Computed values

RhZnYGe$_{2}$(100) slab (I-4m2, No. 119), t$_{film}$ = 4.0 Å | HSE06 | work function 3.98 eV
MnPdLaGe$_{2}$(100) slab (I-4m2, No. 119), t$_{film}$ = 8.5 Å | HSE06 (remark: doubtful) | work function 3.93 eV
BrI (Cmcm, No. 63) | vdW-DF | mean electron mass 1.01 m_e
TiZrHf$_{2}$O$_{8}$ (Pm, No. 6) | HSEsol | calculated widest gap near the Fermi level 3.802 eV | calculated gap between filled and empty levels 3.802 eV
MgCs$_{2}$Br$_{4}$ (I4/mmm, No. 139) | r²SCAN | mean electron mass 0.38 m_e
potassium hexafluoroarsenate (KAsF$_{6}$) (C2/m, No. 12) | PET-MAD-S 1.6 (machine-learned potential) | lowest optical phonon at the zone centre (negative if imaginary) -28.57 cm⁻¹
chalcopyrite silver indium telluride, Sc at the In position, 1 out of 8 | vdW-DF2 (remark: doubtful: it includes the strain energy of another functional's geometry) | substitution energy -1.87 eV
Ta$_{2}$BaSe$_{6}$ (C2/m, No. 12) | DD-RSH-CAM | calculated band gap 1.46 eV